{"formula": "KLa5C2Cl10", "sg": "P21/c", "xc": "r²SCAN+rVV10", "electrons per atom (filled shells, K 3p)": 6.0, "band centre from the valence band top (filled shells, K 3p) [eV]": -14.25, "electrons per atom (filled shells, La 5d)": 1.6, "electrons per atom (filled shells, La 4f)": 0.2, "band centre from the valence band top (filled shells, La 4f) [eV]": -2.47, "electrons per atom (filled shells, C 2p)": 3.1}
{"formula": "K2NiVSe4", "sg": "Fddd", "xc": "r²SCAN+rVV10", "electrons per atom (filled shells, Se 4p)": 4.7, "band centre from the valence band top (filled shells, Se 4p) [eV]": -2.94}